Crystal; Space group; System; Method; Remark; Result
SnPtS2Se2; -; Bi on the Se site in a sheet, 8.33% Bi-doped; PBEsol; -; "vertical distance between the top and bottom atoms 3.297 angstrom; average distance from the dopant site to its 3 nearest neighbors 2.832 angstrom; relative change in area per atom 0.644 %"
Bi2Sb4Te9; -; neutral antisite Sb on the Te sublattice (site 3 of 9) in a sheet, 30-site supercell; r2SCAN; -; "vertical distance between the top and bottom atoms 7.494 angstrom; mean outward displacement of first-shell atoms from the defect site -0.073 angstrom; maximum host-atom displacement 0.125 angstrom"
CaFCl; -; neutral F monovacancy (site 1 of 3) in a sheet, 36-site supercell; PBE; -; "vertical distance between the top and bottom atoms 10.70 angstrom; mean outward displacement of first-shell atoms from the defect site 0.083 angstrom; maximum host-atom displacement 0.458 angstrom"
BiSc3Se2Te3S; -; neutral Sc monovacancy (next to 3 Se and 3 Te) in a sheet, 20-site supercell; PBE; -; vertical distance between the top and bottom atoms 7.089 angstrom
molybdenum diselenide; -; P on the Se site in a sheet, 12.5% P-doped; PBEsol; -; "vertical distance between the top and bottom atoms 3.354 angstrom; average distance from the dopant site to its 3 nearest neighbors 2.375 angstrom; relative change in area per atom 0.276 %"
HfTiS2Se2; -; In on the Hf site in a sheet, 25% In-doped; PBE; -; "vertical distance between the top and bottom atoms 3.132 angstrom; average distance from the dopant site to its 6 nearest neighbors 2.712 angstrom; relative change in area per atom 0.146 %"
GeSb2Se4; -; neutral Sb vacancy (site 2 of 2) in a sheet, 28-atom cell; rev-vdW-DF2; -; "vertical distance between the top and bottom atoms 10.39 angstrom; mean outward displacement of first-shell atoms from the defect site -0.060 angstrom; maximum host-atom displacement 0.250 angstrom"
BiSbTe3; -; As on the Te site (next to 2 Bi and 4 Sb) in a sheet, 8.33% As-doped; PBE; -; "vertical distance between the top and bottom atoms 7.504 angstrom; average distance from the dopant site to its 6 nearest neighbors 3.068 angstrom; relative change in area per atom -1.371 %"
Hf2ZrS3Se3; -; neutral antisite S on the Se sublattice (next to 1 Hf and 2 Zr) in a sheet, 27-site supercell; PBEsol; -; "vertical distance between the top and bottom atoms 3.211 angstrom; mean outward displacement of first-shell atoms from the defect site -0.018 angstrom; maximum host-atom displacement 0.025 angstrom"
antimony selenide; -; neutral Se monovacancy (3-fold site) in a sheet, 35-site supercell; PBEsol; -; "vertical distance between the top and bottom atoms 6.798 angstrom; mean outward displacement of first-shell atoms from the defect site -0.090 angstrom; maximum host-atom displacement 0.122 angstrom"
potassium tetrafluoroaluminate; -; (100) film, ca. 7 Å thick, in the ordered crystal's own setting, outermost F sites occupied by H; PBE; -; "vertical distance between the top and bottom atoms 6.785 angstrom; first-neighbor distance from a substitutional site to the film's host atoms 1.581 angstrom"
tin monoxide; -; neutral O monovacancy in a sheet, 36-site supercell; PBE; -; "vertical distance between the top and bottom atoms 2.510 angstrom; mean outward displacement of first-shell atoms from the defect site -0.092 angstrom; maximum host-atom displacement 0.342 angstrom"
tantalum disulfide; -; In on the Ta site in a sheet, 25% In-doped; PBE; -; "vertical distance between the top and bottom atoms 2.961 angstrom; average distance from the dopant site to its 6 nearest neighbors 2.602 angstrom; relative change in area per atom 9.056 %"
H4MgMnO4; -; sheet; PBEsol; not the ground state; "vertical distance between the top and bottom atoms 4.040 angstrom; lattice constant a 3.211 angstrom; lattice parameter b 5.584 angstrom; mean Mg–neighbor distance (6 nearest neighbors) 2.098 angstrom; mean Mn–neighbor distance (6 nearest neighbors) 2.163 angstrom"
CdCoBr4; -; sheet; PBE; -; "vertical distance between the top and bottom atoms 3.070 angstrom; mean Co–neighbor distance (6 nearest neighbors) 2.617 angstrom"
molybdenum disulfide; -; Re on the Mo site in a sheet, 25% Re-doped; PBEsol; -; "vertical distance between the top and bottom atoms 3.141 angstrom; average distance from the dopant site to its 6 nearest neighbors 2.383 angstrom; relative change in area per atom -0.322 %"
zirconium molybdate; -; Nb on the Mo site in a sheet, 25% Nb-doped; PBE; -; "vertical distance between the top and bottom atoms 7.178 angstrom; average distance from the dopant site to its 4 nearest neighbors 1.855 angstrom; relative change in area per atom 0.560 %"
GeTe; -; Ga substituting for Ge in a sheet, 12.5% Ga; PBEsol; -; "vertical distance between the top and bottom atoms 3.208 angstrom; average distance from the dopant site to its 5 nearest neighbors 2.914 angstrom; relative change in area per atom -2.578 %"
triarsenic acid; No. 2; sheet, 2L; rev-vdW-DF2; -; "vertical distance between the top and bottom atoms 11.65 angstrom; mean layer spacing 5.449 angstrom"
Ga4Se3S; -; neutral S monovacancy in a sheet, 32-site supercell; r2SCAN; -; "vertical distance between the top and bottom atoms 4.938 angstrom; mean outward displacement of first-shell atoms from the defect site -0.215 angstrom; maximum host-atom displacement 0.465 angstrom"
niobium pentoxide; -; neutral O monovacancy (site 1 of 5) in a sheet, 28-site supercell; PBEsol; -; "vertical distance between the top and bottom atoms 7.557 angstrom; mean outward displacement of first-shell atoms from the defect site -0.020 angstrom; maximum host-atom displacement 0.234 angstrom"
BiSbSeTe2; -; neutral Te monovacancy (next to 2 Bi and 1 Sb) in a sheet, 20-site supercell; PBE; -; "vertical distance between the top and bottom atoms 7.170 angstrom; mean outward displacement of first-shell atoms from the defect site -0.095 angstrom; maximum host-atom displacement 0.289 angstrom"
H2CdO2; -; P on the O site in a sheet, 12.5% P-doped; LDA; -; "vertical distance between the top and bottom atoms 5.057 angstrom; mean dopant–nearest-neighbour distance 1.430 angstrom; relative change in area per atom 2.503 %"
bismuth sulfide; -; P on the S site (3-fold site) in a sheet, 4.76% P-doped; PBEsol; -; "vertical distance between the top and bottom atoms 6.730 angstrom; average distance from the dopant site to its 3 nearest neighbors 2.699 angstrom; relative change in area per atom -0.246 %"
MoSSe; -; Cl on the Se site in a sheet, 25% Cl-doped; PBE; -; "vertical distance between the top and bottom atoms 3.299 angstrom; average distance from the dopant site to its 3 nearest neighbors 2.536 angstrom; relative change in area per atom -1.324 %"
SrCaH4; -; (010) film, ca. 14 Å thick, in the ordered crystal's own setting, outermost H sites occupied by F; PBEsol; -; "vertical distance between the top and bottom atoms 12.42 angstrom; first-neighbor distance from a substitutional site to the film's host atoms 2.335 angstrom"
copper monotelluride; -; Cl on the Te site in a sheet, 12.5% Cl-doped; PBEsol; -; "vertical distance between the top and bottom atoms 3.862 angstrom; average distance from the dopant site to its 4 nearest neighbors 2.452 angstrom; relative change in area per atom 0.866 %"
gallium selenide; -; neutral Ga monovacancy in a sheet, 36-site supercell; r2SCAN; -; "vertical distance between the top and bottom atoms 4.777 angstrom; mean outward displacement of first-shell atoms from the defect site -0.603 angstrom; maximum host-atom displacement 1.181 angstrom"
SnGeSe4; -; In on the Ge site in a sheet, 16.7% In-doped; PBE; -; "vertical distance between the top and bottom atoms 3.274 angstrom; average distance from the dopant site to its 6 nearest neighbors 2.781 angstrom; relative change in area per atom 0.548 %"
antimony telluride; -; Si on the Sb site in a sheet, 12.5% Si-doped; PBE; -; "vertical distance between the top and bottom atoms 7.465 angstrom; average distance from the dopant site to its 6 nearest neighbors 2.914 angstrom; relative change in area per atom -2.452 %"
W2Se3S; -; As substituting for S in a sheet, 16.7% As; PBEsol; -; "vertical distance between the top and bottom atoms 3.486 angstrom; average distance from the dopant site to its 3 nearest neighbors 2.562 angstrom; relative change in area per atom 0.229 %"
WMoS4; -; neutral Mo-on-W antisite in a sheet, 36-atom cell; PBE; -; "vertical distance between the top and bottom atoms 3.133 angstrom; mean outward displacement of first-shell atoms from the defect site 0.000 angstrom; maximum host-atom displacement 0.005 angstrom"